Computed values

optB88-vdW//rev-vdW-DF2 predicts that IrF6(ads) → IrF5(ads) + F(ads) on Ir(211) at an O precoverage of 7.3 nm⁻² (surface cell area 1.09 nm²) (remark: the same calculation in rev-vdW-DF2 missed its lab check on clean surfaces' barriers; the layer rearranges into a higher form than its reference, and a lower one may exist; it binds differently on the clean surface) has a transition-state energy relative to that on the clean surface, both referenced to the gas phase of 2.28 eV.
r2SCAN gives Ge-doped GaP (F-43m, 7.7×10²⁰ cm⁻³, 3.12% of P sites substituted) (without spin-orbit coupling, periodic arrangement of neutral dopant atoms, undoped bulk r2SCAN cell dimensions) (remark: not checked against measurements) a hole–dopant coupling strength (RMS matrix element × cell volume, Δk = 0.58 Å⁻¹, 0.27 eV from the VBM) of 110 eV Å³.
B3LYP-D4/C-PCM with no outer waters predicts that [Co(C6H5N3)(OH)(H2O)4]²⁺ in aqueous solution (octahedral, singlet, ligand bound by 1 ring N, protonated at ring N; ligand, in any protonation state: benzotriazole) has a Co–N(ring) bond length of 1.912 Å, a Co–O(hydroxo) bond length of 1.835 Å, a min. Co–water bond length of 1.929 Å and a longest Co–OH2 bond length of 1.984 Å.
r2SCAN+rVV10 on rev-vdW-DF2 geometries gives an ordered monolayer of the thiol C10H5F17S (R-SH → RS* + ½ H2, R = 1H,1H,2H,2H-perfluorodecyl) on adsorbate-free Al(111) surface (molecular coverage 2.9 nm⁻², 1 per periodic cell) (remark: not checked against measurements; a thicker slab binds a little more weakly) a grafting energy per molecule from the vapour onto the ungrafted surface (favourable when negative) of -1.91 eV.
PBEsol gives the band of the Si-N stretch of NH2 bonded to Hf and Si (the lower in wavenumber of 2 such; one mode per cell) at the reacting site after the step N-H* + HfBr4 → N-HfBr3* + HBr on β-Si3N4(0001) with 6.0 NH2 and 6.0 NH per nm² (1.5 nm² cell) (remark: not checked against measurements; the product may have lower forms; less sure, as it couples to atoms that were held; rough, from few k-points) an integrated IR absorption intensity per cell, summed over both in-plane polarisations of 410 km/mol.
ωB97X-D3(BJ) predicts that the TS for gas-phase protolytic ligand exchange between TaI5 and (CH3)2NNH2 forming Ta(CH3N(CH3)NH)I4 with release of HI (step 2 of the 2-step singlet mechanism) has an unsigned imaginary frequency ν_i of 389 cm⁻¹ and a total Hirshfeld charge of the reactant 1 fragment of -0.24 e.
HSE06-D3(BJ)//r2SCAN+rVV10 predicts that the reaction NH3(g) → NH2* + H* (dissociative adsorption; NH2 goes to the In rest atom and H to the In adatom) at an adatom and the nearest rest atom (bare In and bare In) on clean InN(0001)-2×2 with In adatoms (1.30 nm² cell) (remark: r2SCAN+rVV10 missed its lab check on barriers; the path was followed in a higher electronic state) has an activation energy with respect to the adsorbed reactant of 1.63 eV and an E_TS − E(separated reactants) of 0.16 eV.
HSE06 (partly with r2SCAN force constants) + T-matrix gives the As_i defect in BN (space group #216) (q = +3) (remark: not checked against measurements; the defect's scattering is probably a little low; a charged defect's resonance can depend on the cell's size) a lowest resonant phonon-scattering frequency, sharp or broad, from the scattering phase shifts of 8.1 THz.
r2SCAN gives boron trapped by the hafnium vacancy in HfC (space group #225) (B coordinated to 4 C, host C in off-lattice positions) a shortest boron-carbon distance of 1.64 Å, a B–vacancy distance (vacancy on the nearest ideal Hf site) of 0.83 Å and an off-centre distance of B from the nearest C vacancy site of 2.9 Å.
HSE06 on r2SCAN geometries predicts that an O atom (bonded to 2 In and 2 Zn; 3.56 Å from the defect) at an O vacancy holding one H (charge -1; as H on metal; the missing O was bonded to 4 Zn; nearest metals Zn at 1.7 Å, Zn at 1.8 Å, Zn at 2.3 Å, Zn at 3.2 Å and Zn at 3.4 Å) in amorphous oxide of In and Zn in the atomic ratio 1:2 (remark: such values missed their lab check; a learned potential made the glass; it may ionize in a larger cell; metals trap two of the electrons, and in HSE06 such forms are almost never as stable as charge +1; includes a lasting rearrangement of the glass) has a nuclear quadrupole coupling constant C_Q of ¹⁷O of 2.15 MHz.
HSE06 on r2SCAN geometries predicts that a Zn atom (bonded to 4 O; 3.72 Å from the defect) at an O vacancy holding one H (charge +1; as H on metal; the missing O was bonded to 4 In; nearest metals In at 2.0 Å, In at 2.3 Å, In at 2.5 Å, In at 2.9 Å and Zn at 3.4 Å) in amorphous In-Zn oxide (In:Zn = 5:1) (remark: such values missed their lab check; a learned potential made the glass) has a C_Q (e²qQ/h) of ⁶⁷Zn of -23.2 MHz.
r2SCAN gives P on Si's site next to a vacancy of Si in α-quartz SiO2 (space group P3221) (net spin 1 μB at charge -2 and 0 μB at charge -3, in a metastable form at charge -3) (remark: one charge is never the lowest (negative U); an unsure charge correction) a generalised configuration coordinate offset ΔQ between the -2 and -3 charge states of 6.29 amu^½ Å and a peak atomic displacement for the -2/-3 charge-state pair of 1.00 Å.
transition-state theory on RPBE//r2SCAN+rVV10 gives the reaction SnH3* + H* → SnH2* + H2(g) (elimination from an adsorbed fragment; the group's H leaves with the other site's H) at the two atoms of one dimer (Ge-SnH3 and Ge-H) on H-terminated Ge(001)-(2×1) except at the reaction site (2.56 nm² surface cell) (remark: not checked against measurements) a log k (base 10, s⁻¹), 300 °C of 2.1, a log k (base 10, s⁻¹), 400 °C of 3.8 and a log k (base 10, s⁻¹), 500 °C of 5.1.
HSE06 on r2SCAN geometries predicts that an H atom (neighbours Ga at 1.61 Å (which has 3 O), In at 2.02 Å (4 O); nearest O at 2.40 and 2.51 Å) at an O vacancy with one H 4.1 Å away (charge 0; as H on metal; the missing O was bonded to 1 In, 1 Ga and 1 Zn; the metals nearest to the vacant site are In at 2.2 Å, Zn at 2.3 Å, In at 2.5 Å, Zn at 2.5 Å and Zn at 3.2 Å) in amorphous InGaZnO4 quenched at 3 K/ps (remark: a learned potential made the glass; the structure isn't a minimum in HSE06; it may ionize in a larger cell; this form is never the stable one in HSE06) has a spin-up minus spin-down s-electron count in the atomic PAW sphere of 0.003 electrons.
r2SCAN molecular dynamics gives one impact of a neutral 35 eV Ar atom on bare Ru(0001) (incident along the normal, aimed at a point 0.1 Å from the highest Ru atom, on a line that passes 0.10 Å from Ru at the top and 1.48 Å from Ru 2.0 Å below the top, slab at 0 K, depths below the host's highest atom, negative above it) (remark: one trajectory, not a mean) a potential energy change at 34.6 fs of 6.55 eV, a potential energy change at 44.6 fs of 13.45 eV, a potential energy change at 54.3 fs of 10.09 eV, a potential energy change at 63.9 fs of 10.79 eV, a potential energy change at 104.9 fs of 19.32 eV and a potential energy change at 649.8 fs of 8.70 eV.
r2SCAN-D4/SMD//B3LYP-D4 predicts that the aqueous cleavage of the Si-Si bond of SiF-Si at a corner of a ten-atom cage cut from silicon and capped with H, as on a (111) face (a cluster model of silicon) by water (helped by NH3) (3 additional explicit water molecules, 1 M etchant, associative mechanism) (remark: this method missed its lab check) has a Gibbs free energy of the reactant complex relative to the separated reactants at 25 °C of 30.2 kJ mol⁻¹, a Gibbs free energy difference ΔG at 25 °C of transition state 1 (Si-O formation accompanied by H transfer) with respect to the sum of the isolated reactants of 39.6 kJ mol⁻¹, a ΔG for forming the first intermediate, an adduct, from the separate reactants at 25 °C of 16.1 kJ mol⁻¹, a relative free energy of the bond-cleaved second intermediate bearing a new group on its center (25 °C, sum of isolated reactants set to zero) of 30.9 kJ mol⁻¹, a Gibbs free energy change at 25 °C from the isolated reactants to the third transition state (transfer of hydrogen) of 38.4 kJ mol⁻¹ and a G(product complex) − G(separated reactants) at 25 °C of -62.1 kJ mol⁻¹.
r2SCAN on r2SCAN+rVV10 geometries gives 2H-MoSe2 (P63/mmc) with S on 1% of the Se sites (3.2×10²⁰ cm⁻³) (bulk layered crystal, periodic array of neutral dopants, at the undoped r2SCAN+rVV10 lattice, no spin-orbit coupling) (remark: not checked against measurements) a dopant-induced VB edge shift (host-core reference) of 0.004 eV, a VBM spectral weight of 100 %, an atom-projected weight of S at the valence band edge E_V of 0.3 %, a shift of the conduction band minimum on doping, referenced to the host atomic cores of 0.005 eV, a fraction of spectral weight preserved at the conduction band edge of 100 % and a projection of the CBM state onto S of 0.2 %.
r2SCAN+rVV10 predicts that the tetragonal P42/nmc phase of ZrO2 with sulfur on 1.56% of the anion sites (Zr32O63S periodic cell, no epitaxial constraint, relaxed lattice) (remark: this method missed its lab check; the tetragonal cell is distorted, and is tetragonal only on average; functionals disagree widely) has a tr(ε^S)/3 (static, relative) of 51.6, a smallest principal value of ε_r^S (static) of 19.2, an intermediate principal clamped static permittivity ε^S of 60.6 and a highest principal static relative permittivity at constant strain of 75.1.
PBEsol on HSE06 geometries gives Nb on Zr's site next to a vacancy of O in monoclinic ZrO2 (space group P21/c) (charge 0, spin 1/2, on the O site with 4 Zr at a mean 2.21 Å, about C1 symmetry, nucleus: Zr with 6 O at 2.03 to 2.31 Å, 3.35 Å from the atom with the most spin) (remark: hardly checked against measurements for such a metal; the isotropic part is numerically unsure by about 3 MHz; the isotropic part lacks core polarization) a ⁹¹Zr Fermi contact term A_iso of 5.99 MHz.
r2SCAN on r2SCAN+rVV10 geometries gives a C atom (in C5H7O2; bonded to 3 H and C; one of 2 alike) of reacted acetylacetone (enol) (split into C5H7O2 (on In) and H (on O)) on fluorinated bixbyite In2O3(111) surface (3.4 bridging F/nm²) (surface concentration Γ = 0.56 nm⁻²) (remark: other products may be lower) an atoms-in-molecules (AIM) charge on C in the ground state of -0.07 e, a Bader charge of C with the core hole (hole charge included) of -1.16 e, a Bader electrons gained by the adsorbate upon core-hole creation (overestimates the charge transfer) of 0.12 and a spread of initial-state C 1s binding-energy shifts over like sites (maximum minus minimum) of 0.23 eV.
HSE06 gives the Pd_Ga defect in ordered Ga0.125Al0.875N (space group #8) (alloy with an ordered atomic arrangement) a nearest-neighbour Pd–N distance, charge state -1 of 2.12 Å, a Pd off-site displacement, q = -1 of 0.06 Å, a nearest-neighbour Pd–N distance, charge state -2 of 2.16 Å, a Pd off-site displacement, q = -2 of 0.26 Å, a nearest-neighbour Pd–N distance, charge state -3 of 2.18 Å and a Pd off-site displacement, q = -3 of 0.37 Å.
HSE06 gives Ge on Ga's site next to Mn on Ga's site in wurtzite GaN (space group P63mc) (in its lowest form at each charge) (remark: not checked against measurements) a P_min (q = 0), lowest principal value of the elastic dipole tensor P_ij (P > 0 for expansion) of 2.9 eV, an intermediate eigenvalue of the elastic dipole tensor in charge state 0 (positive for lattice expansion) of 3.3 eV and a P_1 in the 0 charge state (elastic dipole principal values ordered P_1 ≥ P_2 ≥ P_3, positive for dilatation of the crystal) of 4.4 eV.
r2SCAN on HSE06 geometries gives Be on Ga's site next to a vacancy of Ga in beta-Ga2O3 (space group C2/m) (charge -1, spin 1/2, on the Ga site with 4 O at a mean 1.84 Å and the Ga site with 6 O at a mean 2.00 Å, about C1 symmetry, nucleus: O with 1 O at 1.30 Å and 1 Ga at 2.20 Å, with the most spin) (remark: this charge is never the stable one; the ground state is unsure; in a test radical the isotropic part was over 25% off the all-electron value) an isotropic ¹⁷O HFCC of -69.3 MHz and an anisotropic part b of the ¹⁷O hyperfine interaction (A∥ = a_iso + 2b) of -86.9 MHz.
r2SCAN+rVV10 on r2SCAN geometries gives an extra Ag atom in amorphous Al2O3 (charge +1, Fermi level at mid-gap, mean over cells' lowest sites) (remark: not checked against measurements; a learned potential made the glass; the glass settled further in some cells) a dissolution energy relative to bulk Ag of 1.53 eV and a solution energy referenced to the isolated Ag atom of -1.64 eV.
rev-vdW-DF2 predicts that the reaction Ni(tmeda)Cl2* → Ni(tmeda)Cl* + Cl* on Al/Ni-terminated NiAl(110) precovered with 6.1 Cl per nm² (1.64 nm² cell, tmeda: tetramethylethylenediamine) (remark: this method missed its lab check on clean surfaces' barriers; the barrier may be too high, as the path starts above the reactants' lowest state; the layer rearranges into a higher form than its reference, and a lower one may exist; the search may have missed a lower arrangement of the layer; no saddle was found on the path) has a forward barrier on the proposed reaction coordinate, measured from the adsorbed reactant of 0.55 eV and a shift in the gas-referenced energy maximum of the proposed path relative to the clean surface of 0.10 eV.
r2SCAN predicts that Co on Y's site in cubic Y2O3 (space group Ia-3) (on the Y site with 6 O neighbours at a mean 2.28 Å, net spin 4 μB at charge 0 and 3 μB at charge -1) (remark: the host also self-traps holes; such energies were too low in their lab check) has a vertical transition energy for radiative hole capture, initial charge state -1 of 0.82 eV and a vertical optical transition energy for hole ionization at q = 0 of 2.79 eV.
r2SCAN+rVV10 predicts that the etch step (*Ge)(*Si)GeCl2 + HCl(g) → (*Ge)GeCl3 + *SiH (HCl breaking the Ge-Si back bond; once the site has reacted with 1 Cl2) on Si0.5Ge0.5(100)(2×1) with two Cl per dimer (one on each atom) (at the Ge that loses its 2.44 Å bond, starting from Cl at 2.18 and 2.27 Å, Si at 2.44 Å and Ge at 2.52 Å, 1.22 nm² surface cell) (remark: includes the strain of a crowded layer; one random arrangement of the alloy) has a bond length d_Ge–Cl in the product for the bond formed in the reaction of 2.21 Å and a bond length d_Si–H in the product for the bond formed in the reaction of 1.49 Å.
harmonic transition-state theory on optB88-vdW//rev-vdW-DF2 predicts that CF3C(O)CC(CF3)O* → CF2C(O)CC(CF3)O* + F* on Rh(100) (remark: the same calculation in rev-vdW-DF2 missed its lab check on barriers) has a log10 of the rate constant of the forward reaction in s⁻¹ at 200 °C of 3.2, a log10 of the rate constant of the forward reaction in s⁻¹ at 300 °C of 4.9, a log10 of the rate constant of the forward reaction in s⁻¹ at 400 °C of 6.1 and a 300 °C reverse rate constant per site at unit coverages, log10(k/s⁻¹) of 4.3.
r2SCAN gives Ni segregated to the coincidence interface between Ru(0001) and O-terminated alpha-quartz SiO2(0001) (one solute per 0.82 nm² of interface, lattice-matched at 13:4 surface cells with a 13.9° twist, mismatch strain of -0.9% and -0.9% taken up by SiO2) (remark: not checked against measurements; an idealized interface, with no sites tried inside the SiO2) an impurity segregation energy from substitutional solution in bulk ruthenium, energetically most favourable site (negative if bound) of -0.81 eV.
r2SCAN predicts that La on W's site in amorphous W39Si23N38 (mean over sites) (remark: not checked against measurements; a learned potential made the glass; only 1 site gave a value; sites were chosen for an easy hop of the host's atom) has a binding energy of the solute–V_W pair at neighbouring sites (positive = bound) of -0.11 eV.
RPBE//rev-vdW-DF2 gives CCC adsorbed on Al-terminated D023-ZrAl3(110) (remark: the same calculation in rev-vdW-DF2 missed its lab check) an energy of formation from CH4(g) and H2(g) of 5.12 eV.
r2SCAN-D4//ωB97X-D3(BJ) gives the pre-reaction complex of the gas-phase protolysis RuClF(CO)3 + HF → RuF2(CO)3 + HCl (calculated as a singlet) (remark: not checked against measurements) a ΔH_298 with respect to the isolated reactants of -89.6 kJ mol⁻¹.